Computed values

| Formula | Space group | System | Functional | Remark | Result |
|---|---|---|---|---|---|
| GaAlSb2 | P-4m2, #115 | B_Al, ordered alloy, chemical potentials referenced to the elemental phases | rev-vdW-DF2 with HSE06 band edges | not checked against measurements | formation energy with the Fermi level at midgap 1.64 eV; favored charge state for the Fermi level at the gap center 0.00 e |
| zincblende cadmium telluride | - | Si_i, under the most favourable growth conditions for the dopant, Δμ_Si = 0 eV relative to the elemental phase | r²SCAN+rVV10 with HSE06 band edges | a lower state may be missing; not checked against measurements | formation energy with the Fermi level at midgap 2.79 eV |
| GaAl3P4 | P-43m, #215 | B_Ga, ordered alloy, chemical potentials referenced to the elemental phases | hybrid DFT (HSE06) | not checked against measurements | formation energy with the Fermi level at midgap 1.53 eV; favored charge state for the Fermi level at the gap center 0.00 e; defect formation energy of the 0 charge state for EF at the valence band edge 1.53 eV |
| rhombohedral lithium niobate | R3c, #161 | Ca_Li, atoms exchanged with reservoirs of the pure elements | rev-vdW-DF2 with HSE06 band edges | not checked against measurements | formation energy with the Fermi level at midgap -2.44 eV; favored charge state for the Fermi level at the gap center 1 e |
| Al₈As₇Sb | F4̄3m, #216 | Br incorporated on the As sublattice, an ordered alloy, on the 24g site with 4 Al neighbours at a mean 2.47 Å, with the pure elements as reservoirs | rev-vdW-DF2 with HSE06 band edges | not checked against measurements | formation energy with the Fermi level at midgap 1.19 eV; favored charge state for the Fermi level at the gap center 2 e |
| Ge4Se3S | P-1, #2 | Sn_S, ordered alloy, chemical potentials referenced to the elemental phases | hybrid DFT (HSE06) | not checked against measurements | formation energy with the Fermi level at midgap 2.34 eV; favored charge state for the Fermi level at the gap center 0.00 e; defect formation energy of the +4 charge state for EF at the valence band edge 1.20 eV; defect formation energy of the +2 charge state for EF at the valence band edge 1.65 eV; defect formation energy of the 0 charge state for EF at the valence band edge 2.34 eV |
| rhombohedral lanthanum aluminate | - | Ge_Al, atoms exchanged with reservoirs of the pure elements | rev-vdW-DF2 with HSE06 band edges | not checked against measurements | formation energy with the Fermi level at midgap 4.09 eV; favored charge state for the Fermi level at the gap center 1 e |
| Zn4SeS3 | P-43m, #215 | Y_Zn, ordered alloy, chemical potentials referenced to the elemental phases | hybrid DFT (HSE06) | a hybrid suits this metal reservoir poorly; not checked against measurements | formation energy with the Fermi level at midgap -1.78 eV; favored charge state for the Fermi level at the gap center 1 e; defect formation energy of the +1 charge state for EF at the valence band edge -3.30 eV |
| InAlP2 | P-4m2, #115 | Br_P, atoms exchanged with reservoirs of the pure elements | rev-vdW-DF2 with HSE06 band edges | not checked against measurements | formation energy with the Fermi level at midgap 1.22 eV; favored charge state for the Fermi level at the gap center 2 e |
| MgZn7Se8 | F-43m | Sb on Se's site, an ordered alloy, on the 16e site with 4 Zn neighbours at a mean 2.47 Å, with the pure elements as reservoirs | hybrid DFT (HSE06) | not checked against measurements | formation energy with the Fermi level at midgap 2.75 eV; favored charge state for the Fermi level at the gap center -1 e; defect formation energy of the +2 charge state for EF at the valence band edge 2.33 eV; defect formation energy of the +1 charge state for EF at the valence band edge 2.49 eV; defect formation energy of the 0 charge state for EF at the valence band edge 2.89 eV; defect formation energy of the -1 charge state for EF at the valence band edge 4.00 eV |
| Ga7AlAs8 | F-43m, #216 | Ta_i, ordered alloy, chemical potentials referenced to the elemental phases | hybrid DFT (HSE06) | a lower state may be missing; a hybrid suits this metal reservoir poorly; not checked against measurements | formation energy with the Fermi level at midgap 3.71 eV; favored charge state for the Fermi level at the gap center 2 e; defect formation energy of the +2 charge state for EF at the valence band edge 2.22 eV; defect formation energy of the +1 charge state for EF at the valence band edge 3.08 eV; defect formation energy of the 0 charge state for EF at the valence band edge 4.37 eV |
| orthorhombic tantalum(V) nitride | - | Re_Ta, site 8f (6 N, ⟨d⟩ = 2.09 Å), Δμ(Re) = 0 eV, Δμ(Ta) = -1.68 eV | r²SCAN with HSE06 band edges | not checked against measurements | formation energy with the Fermi level at midgap 1.94 eV |